Calculated properties

* ZrHf$_{3}$O$_{8}$ [C222]: SevenNet-l3i5+D3(BJ) (machine-learned potential) atomic volume 14.2 Å³/atom
* SiO$_{2}$ (silicon(IV) oxide) [C2], ε$_{biax}$ = -2% in the (001) plane: GGA-PBE calculated band-gap energy 5.74 eV; vs experimental value: unstrained SiO2 (amorphous, fused silica): band gap = 9.0 eV (298 K)
* NaSb [F-43m]: r²SCAN electronic DOS in a window of about ±0.2 eV centered on the Fermi energy 1.932 states/eV per atom, average v$_{F}$ 3.087 10⁵ m/s, ΔE relative to P21/c 1055 meV atom⁻¹
* MoS$_{2}$ (moly disulfide), isolated sheet, uniaxial strain of +1.6% in the sheet plane, transverse to the shortest primitive vector, no Poisson relaxation: LDA conduction band minimum below the vacuum level 4.28 eV